DFT results

rev-vdW-DF2 gives CH$_2$CH$_2$I adsorbed on CH$_2$CHCH$_2$-precovered Ru(0001) with 2.9 CH$_2$CHCH$_2$ per nm² (A = 1.02 nm²) (remark: an adsorbed state may be short-lived) a Bader charge on the adsorbate (net) of -0.24 e, a ΔWF on adsorption of -0.36 eV and a highest harmonic wavenumber of the adsorbate of 3046 cm^-1.